Simulation summary

With r2SCAN, we obtain for an O atom (bonded to 1 In and 3 Zn; 3.01 Å from the defect) at an O vacancy (charge 0; the missing O was bonded to 4 In; nearest metals In at 1.7 Å, In at 1.8 Å, In at 2.5 Å, Zn at 2.9 Å and In at 2.9 Å) in indium zinc oxide (amorphous, 1 In per 2 Zn) (remark: not checked against measurements; a learned potential made the glass; includes a lasting rearrangement of the glass; with the core hole its sign may differ) an initial-state O 1s binding-energy shift (relative to its element's mean in the defect-free film) of -0.20 eV and an initial-state O 1s binding-energy shift (relative to the same atom without the defect) of -0.06 eV.